Calculated properties

rutile-phase TiO2 containing 1 Sr and 2 Ta in place of Ti atoms per 16 formula units, relaxed to zero stress, lowest-energy configuration sampled, SG P1 by PBEsol (remark: not checked against measurements; the rutile cell can't hold a distortion that may lower it) → lowest Γ-point optical phonon frequency (48-atom cell, no LO-TO splitting) 46 1/cm, highest zone-centre optical phonon frequency in the 48-atom cell without LO-TO splitting 846 1/cm
perovskite SrHfO3 with 1 La for Sr and 1 Li for Sr in 8 formula units, lowest arrangement found, stress-free, space group Pm by PBEsol (remark: not checked against measurements) → lowest Γ-point optical phonon frequency (40-atom cell, no LO-TO splitting) 60 1/cm, highest zone-centre optical phonon frequency in the 40-atom cell without LO-TO splitting 808 1/cm
anatase TiO2:Bi,F (1 Bi replacing Ti, 1 F replacing O, 16-formula-unit cell), most stable configuration found, stress-free, Pm symmetry by PBEsol (remark: not checked against measurements; functionals give different space groups) → lowest Γ-point optical phonon frequency (48-atom cell, no LO-TO splitting) 55 1/cm, highest zone-centre optical phonon frequency in the 48-atom cell without LO-TO splitting 862 1/cm